Simulation summary

Formula; Space group; Theory; Result
Ir3Ru2; C2/c, monoclinic; r2SCAN; "equilibrium crystal shape (ECS) elongation 1; equilibrium morphology flatness 1.048; mean surface energy of the equilibrium morphology 2.87 J/m^2; formation energy at a particle size of 5 nm 0.286 eV/atom; Wadell sphericity of the Wulff polyhedron 0.94"
Zr4Sc5N10; C2/m, monoclinic; r2SCAN; "equilibrium crystal shape (ECS) elongation 1; equilibrium morphology flatness 1.03; relative area of the most exposed facet family in the Wulff construction 34 %; mean surface energy of the equilibrium morphology 1.339 J/m^2; formation energy at a particle size of 5 nm -1.845 eV/atom; Wadell sphericity of the Wulff polyhedron 0.81"